{"formula": "loss of one H atom from adsorbed HCOOH to the Ru(0001) surface, leaving HCOO* and H*, at an oxygen precoverage of 9.8 atoms per nm²", "case": "1.02 nm² cell", "xc": "rev-vdW-DF2", "remark": "this method missed its lab check on clean surfaces' barriers; any barrier to entering the layer is left out", "apparent activation energy relative to the gas-phase reactant [eV]": -0.21}
{"formula": "GaPtZr", "sg": "P-62m", "xc": "DFT (PBEsol)", "remark": "not checked against measurements; the lattice has imaginary phonons at 295 K in one or more functionals", "ballistic conductance per unit area across the (0001) plane [×10¹⁵ S/m²]": 0.532, "ballistic conductance per unit area across the (10-10) plane [×10¹⁵ S/m²]": 0.0727, "ballistic conductance per unit area across the (11-20) plane [×10¹⁵ S/m²]": 0.0720, "ballistic conductance per unit area across the (10-11) plane [×10¹⁵ S/m²]": 0.460, "ballistic conductance per area, mean over all planes [×10¹⁵ S/m²]": 0.273}
{"formula": "an As dangling bond (backed by one As, one Ga and one In) near the interface of Al2O3 on As-terminated In0.5Ga0.5As(001)", "case": "1.4 Å into the In0.5Ga0.5As from interface 2, the lower As-terminated (001) face of In0.5Ga0.5As against Al2O3, total charge 0, reaction: As-H + H2O → As-OH + H2", "xc": "DFT (r2SCAN)", "remark": "one path at one site in one model; an end point may not be fully relaxed; may include a change elsewhere in the stack; more than one step, with one saddle converged; the path dips below its start; not checked against measurements", "activation energy of the forward reaction [eV]": 1.63}
{"formula": "gaseous MgH(OMe)", "case": "name: hydrido(methoxo)magnesium", "xc": "binary-encounter-Bethe (BEB) theory on Hartree-Fock orbitals with an ωB97M-V threshold", "remark": "not checked against measurements", "k_iz (Maxwellian, T_e = 2 eV) [m³/s]": 3.3e-16, "k_iz (Maxwellian, T_e = 3 eV) [m³/s]": 2.4e-15, "k_iz (Maxwellian, T_e = 5 eV) [m³/s]": 1.4e-14, "k_iz (Maxwellian, T_e = 10 eV) [m³/s]": 6.4e-14}
{"formula": "atomic B on the Cu(110) surface", "case": "1.8 B atoms/nm², most stable site", "xc": "r2SCAN+rVV10 on rescaled rev-vdW-DF2 geometries", "remark": "the same calculation in rev-vdW-DF2 missed its lab check on pure metals", "reaction energy ΔE of BH3(g) → B(ads) + 3/2 H2(g) (ΔE < 0 exothermic) [eV]": 0.03}
{"formula": "(111) surface of silicon with every outermost atom terminated by a single hydrogen atom", "case": "etch step (*Si)Si(OH)3 + H(g) → *Si• + SiH(OH)3(g) (H• breaking the last Si-Si back bond), 1.15 nm² cell", "xc": "rev-vdW-DF2//r2SCAN+rVV10", "remark": "r2SCAN+rVV10 missed its lab check on barriers; a lower path may exist; a state is metallic, and so sensitive to the k-mesh; semilocal DFT tends to lower or remove radicals' barriers", "ΔE‡ measured from the separated reactants [eV]": 0.21}
{"formula": "Ir(111) slab with a p(2×2) array of O adatoms in threefold fcc positions (¼ monolayer)", "case": "surface Ir atom (bonded to 9 Ir, and to O of the adsorbate; 1.2 Å below the adsorbate-free surface's top heavy atom) beside reacted MoOCl4 (split into Cl3MoO (on Ir and O) and Cl (on Ir)), coverage 0.98 per nm²", "xc": "r2SCAN ΔSCF on r2SCAN+rVV10 geometries", "remark": "its lab check passed, but had no case like this; other products may be lower", "Ir 4f7/2 binding energy (referenced to the Fermi level, calibrated to one measured line) [eV]": 60.59, "ΔBE(Ir 4f7/2) vs. the substrate peak [eV]": -0.21, "Ir 4f7/2 initial-state shift vs. the substrate line [eV]": -0.25, "final-state component of the Ir 4f7/2 CLS (referenced to the substrate line) [eV]": 0.04}
{"formula": "reaction 13/5 Ti5Si3(s) + SiCl4(g) → 11/5 Ti5Si4(s) + 2 TiCl2(s)", "xc": "rev-vdW-DF2", "remark": "not checked against measurements", "reaction energy (electronic) [eV]": -3.68, "Gibbs free energy change at 200 °C for gaseous reactants and products each at 1 bar [eV]": -2.50, "Gibbs free energy change at 300 °C for gaseous reactants and products each at 1 bar [eV]": -2.27, "Gibbs free energy change at 400 °C for gaseous reactants and products each at 1 bar [eV]": -2.05}